crystal & symmetry & case & functional & remark & result \\
\hline
orthorhombic ordered Ga₀.₅Al₀.₅N & Pmc2₁ & magnesium incorporated on the gallium sublattice (Mg_{Ga}) & r2SCAN with HSE06 band edges & further charges may be stable & no. of unpaired electrons for defect charge 0 1; no. of unpaired electrons for defect charge -1 0.00 \\
monoclinic YBS₃O₁₂ & C2/c & germanium incorporated on the boron sublattice (Ge_{B}) & r2SCAN with HSE06 band edges & - & zero-phonon line (ZPL) for electron capture at q = +1 3.85 eV; structural relaxation energy after a defect of charge +1 captures an electron 2.87 eV \\
tetragonal Li₄LaAg₅ & P4/mmm & neutral silver vacancy (V_{Ag}), site 2h at 0.5 0.5 0.32, Ag-rich & DFT-r2SCAN & Another defect let the crystal relax to a form that is 5 meV per atom lower, so the crystal may be unstable, though in a metal so small a gain may come from the sampling of k-points & E_form 0.7 eV \\
rhombohedral MoTeO₆ & R3̄ & terbium incorporated on the molybdenum sublattice (Tb_{Mo}) & r2SCAN with HSE06 band edges & - & zero-phonon line (ZPL) for electron capture at q = -2 1.54 eV; structural relaxation energy after a defect of charge -2 captures an electron 0.42 eV; average phonon energy for electron capture in charge state -2 67 meV; S (Huang–Rhys, lower bound) for e⁻ capture at q = -2 6.4; classical CC-diagram barrier to nonradiative electron trapping by a defect of charge -2 0.73 eV; peak photon energy emitted if electron capture by the -2 charge state is radiative 1.11 eV \\
monoclinic ordered Hf₀.₅Zr₀.₅O₂ & Pc & fluorine–silicon complex (F_{O}–Si_{Hf}), an ordered alloy & DFT-HSE06 & some electrons of F_O–Si_Hf(-5) may be the host's own; F_O–Si_Hf(-5) may not be converged & magnetic moment (q = -5) 0 Bohr magnetons \\
double perovskite Ba₂NiOsO₆ & - & - & r2SCAN+U & - & N(EF) with SOC 0.51 per eV per atom \\
Sr3Cr2MoO9 & P-3m1 & (10-10) surface, ending in half a plane of O over SrCrO, 2 O and SrMoO & r2SCAN+U & - & ESS − EV (filled surface states) 0.49 eV; average surface stress (fxx + fyy)/2 (positive in tension) 0.4 N/m \\
orthorhombic ZnSiAsP & I2₁2₁2₁ & - & r2SCAN with HSE06 band edges & - & p-type doping limit above the VBM -0.18 eV; n-type pinning energy below the conduction band minimum 0.19 eV \\
monoclinic Sc₂GeTe₄ & C2/m & germanium vacancy (V_{Ge}), in the growth that favours it most & r2SCAN+rVV10 with HSE06 band edges & - & energy of formation for net charge 0 with the electron chemical potential at the VBM 0.38 eV; energy of formation for net charge -1 with the electron chemical potential at the VBM 0.39 eV; energy of formation for net charge -2 with the electron chemical potential at the VBM 0.40 eV \\
BaCu2P4 & Fddd & (133) surface, ending in CuP2 over P & DFT-r2SCAN & - & E_surf 0.6 J m⁻² \\
SrCaTi2O6 & Pmc21 & (010) surface, ending in 2 O over O, from the bulk band edges & DFT-r2SCAN & - & valence band maximum below the vacuum level 6.3 eV \\
TaW3 & Cmcm & (001) surface, ending in TaW3 over TaW3 & DFT-r2SCAN & - & work function φ 4.8 eV \\
γ-tellurium(IV) oxide & - & tin incorporated on the tellurium sublattice (Sn_{Te}) & DD-RSH-CAM & further charges may be stable & (0/−) defect level above the top of the valence band 2.85 eV; (0/−) defect level below the bottom of the conduction band 2.32 eV; (−/2−) defect level above the top of the valence band 2.93 eV; (−/2−) defect level below the bottom of the conduction band 2.24 eV \\
alpha-aluminum(III) oxide & - & tin incorporated on the aluminum sublattice (Sn_{Al}) & DFT-HSE06 & - & magnetic moment (q = +1) 0 Bohr magnetons; magnetic moment (q = -1) 0 Bohr magnetons \\
orthorhombic K₂Pd₃S₄ & Fddd & (001) surface, top layer K, then 2 S & DFT-r2SCAN & - & outward relaxation of surface K atoms relative to the slab center -0.07 Å \\
zinc rhodate spinel & - & gadolinium incorporated on the zinc sublattice (Gd_{Zn}) & DFT-HSE06 & further charges may be stable; 4f levels left out & (+/0) defect level above the top of the valence band 2.76 eV; (+/0) defect level below the bottom of the conduction band 0.15 eV \\
Bi3S4 & C2/m & (001) surface, ending in half a plane of S over half a plane of Bi, half a plane of S and Bi & r2SCAN+rVV10 & - & outward relaxation of surface S atoms relative to the slab center -0.28 Å \\
rock-salt magnesium monoxide & Fm3̄m & tin diffusing interstitially, net charge +4 & DFT-HSE06 & - & migration energy (Em) for three-dimensional transport 3.30 eV \\
monoclinic Fe(BF₄)F & C2/c & (001) surface, top layer half a plane of Fe, then F & r2SCAN+U & - & local magnetic moment of the topmost Fe atoms 3.37 Bohr magnetons \\
rhombohedral Y₃InO₆ & R3̄ & magnesium incorporated on the indium sublattice (Mg_{In}), site 3a at 0 0 0 & DD-RSH-CAM & - & (+/−) defect level above the top of the valence band 1.84 eV; (+/−) defect level below the bottom of the conduction band 4.74 eV \\
tetragonal Cd₃BeTe₄ & I4̄2m & neutral beryllium vacancy (V_{Be}), Be-rich & r2SCAN+rVV10 & - & E_form 2.4 eV \\
CaMg2Ag2Sn2 & R-3m & (01-12) surface, ending in Ca over Ag and, on the other side, ending in Ag over Mg & DFT-r2SCAN & - & averaged surface energy E_surf 0.91 J m⁻²; average of the principal surface stresses (mean of both faces, tension positive) 0.0 N/m \\
monoclinic lanthanum calcium oxoborate & Cm & small electron polaron & DFT-r2SCAN & - & E_trap 0.71 eV; energy level below the conduction band minimum 2.67 eV; structural distortion energy ΔE_dist 1.96 eV \\
orthorhombic SrYAgSe₃ & Cmcm & (010) surface, top layer Sr, then 2 Se, from the bulk band edges & r2SCAN+rVV10 & - & valence band maximum below the vacuum level 3.4 eV \\
monoclinic ordered Sr₀.₂Ca₀.₈O & C2/m & (312̄) surface, top layer SrCa₄O₅, then SrCa₄O₅ & DFT-r2SCAN & - & E_surf 0.7 J m⁻² \\
cubic zinc telluride & F4̄3m & vacancy–hydrogen complex (V_{Zn}–Hᵢ) & DFT-HSE06 & - & (0/−) defect level above the top of the valence band 0.16 eV; (0/−) defect level below the bottom of the conduction band 2.07 eV \\
rhombohedral MgPdO₃ & R3c & (101̄4) surface, top layer O, then O and Pd, from the bulk band edges & DFT-r2SCAN & - & valence band maximum below the vacuum level 8.2 eV \\
steedeite (NaMn₂H₂Si₃BO₁₁) & - & (011̄) surface, top layer O, then H (out of HO), O, H, O (out of HO) and SiO, from the bulk band edges & r2SCAN+U & - & EA 3.2 eV \\
rhombohedral RbYS₂ & R3̄m & phosphorus incorporated on the sulfur sublattice (P_{S}) & r2SCAN+rVV10 with HSE06 band edges & - & (0/−) defect level above the top of the valence band 1.35 eV; (0/−) defect level below the bottom of the conduction band 1.91 eV \\
orthorhombic SrAg₂SiS₄ & I222 & phosphorus incorporated on the silicon sublattice (P_{Si}) & DFT-HSE06 & - & (+/−) defect level above the top of the valence band 1.00 eV; (+/−) defect level below the bottom of the conduction band 0.71 eV \\
cubic diamond (carbon) & - & beryllium–phosphorus complex (Be_{C}–P_{C}) & DFT-r2SCAN & - & association energy (positive = bound) for Be_{C}⁰ + P_{C}⁺ ⇌ (Be_{C}-P_{C})⁺ 1.52 eV; association energy (positive = bound) for Be_{C}⁻ + P_{C}⁺ ⇌ (Be_{C}-P_{C})⁰ 1.50 eV; association energy (positive = bound) for Be_{C}²⁻ + P_{C}⁺ ⇌ (Be_{C}-P_{C})⁻ 1.93 eV \\
tetragonal AgCd₂AlTe₄ & I4̄2m & silver on the cadmium site (Ag_{Cd}), in the growth that favours it most & r2SCAN+rVV10 with HSE06 band edges & - & formation energy with the Fermi level at midgap 0.05 eV \\